| Crystal | Space group | Method | Result |
|---|---|---|---|
| BaZnAsF | P4/nmm | r²SCAN+rVV10 | density 5.85 g/cm³; energy above competing phases -30 meV/atom; cohesive energy 4.11 eV/atom |
| YZrNi2H6 | Amm2, orthorhombic | r2SCAN | density 5.93 g/cm³; energy above competing phases 24 meV/atom; cohesive energy 3.83 eV/atom; states at Fermi level 0.32 per eV per atom |